{"compound": "bare AlN(10-10) surface", "system": "surface Al atom (bonded to 3 N, and to F of the adsorbate; 0.1 Å above the adsorbate-free surface's top heavy atom; one of 2 alike) beside intact adsorbed BF3, areal coverage of 1.08 per square nanometer", "method": "r2SCAN on r2SCAN+rVV10 geometries", "remark": "at best metastable, as a reacted form is lower; a bond of the surface opens", "net Bader charge of the aluminum atom in the ground state [e]": 2.41, "Al Bader charge (core-hole state, incl. hole charge) [e]": 2.72}
{"compound": "clean Al(111) surface", "system": "surface Al atom (bonded to 6 Al, and to C and Co of the adsorbate; 0.3 Å above the adsorbate-free surface's top heavy atom) beside the adsorbed product of the step Co(C5H5)(CO)* → Co(C5H5)* + CO* (earlier: CoCp(CO)2 dissociates at its bond to CO), areal coverage of 0.91 per square nanometer", "method": "r2SCAN on r2SCAN+rVV10 geometries", "remark": "the product may have lower forms", "net Bader charge of the aluminum atom in the ground state [e]": 1.06, "Al Bader charge (core-hole state, incl. hole charge) [e]": -0.32}
{"compound": "NiSi2", "space_group": "Fm-3m, no. 225", "system": "aluminum diffusion by exchange with a vacancy, on the Si sublattice, in a pair with one Si vacancy", "method": "r2SCAN", "Bader charge on Al at the saddle point [e]": 2.14, "m_Al at the TS [μ_B]": 0, "saddle-point relaxation volume [Å³]": -5.8, "closest Al-Ni contact in the saddle-point configuration [Å]": 2.38, "closest Al-Si contact in the saddle-point configuration [Å]": 2.65}
{"compound": "bare GaN(10-10) surface", "system": "Al atom (in CH3AlCl; bonded to C and Cl, and to 2 N and Ga of the surface) of reacted AlMe2Cl (split into CH3AlCl (on Ga and N) and CH3 (on Ga)), areal coverage of 1.01 per square nanometer", "method": "r2SCAN on r2SCAN+rVV10 geometries", "remark": "other products may be lower", "net Bader charge of the aluminum atom in the ground state [e]": 2.34, "Al Bader charge (core-hole state, incl. hole charge) [e]": 2.42, "number of electrons gained by the adsorbate on core-hole formation from Bader analysis, which overestimates the charge transfer": 0.45}